DFT results

crystal, space group, method, average volume per atom [A^3/atom]
W7SbO24, P-1, r2SCAN+U, 13.5
Mg27Ni8TcO36, "P4/mmm, tetragonal", r2SCAN+U, 9.3